Calculated properties

Within r²SCAN, Mn4Ge (I4/m) is found to have a frozen-geometry noncollinear (NCL) energy gain of 0.0 meV per magnetic atom, an energy gain of noncoplanar order over the lowest coplanar or collinear state of 0.0 meV per magnetic atom, an angle between the closest noncollinear magnetic moments of 95 °, a net magnetization per magnetic atom after relaxation of the spin directions of 0.00 μB, a μ₀M (noncollinearity allowed) of 0.00 T and a stabilization energy of the lowest collinear or noncollinear state relative to the ferromagnet of 198 meV per magnetic atom.